HSE06 gives tetragonal GeNi2Zn (space group P4/mmm) a calculated E_gap of 0.00 eV.

r2SCAN+D3(BJ) predicts that rhombohedral AuK4RbSb2 (space group R-3m) has a calculated E_gap of 1.36 eV.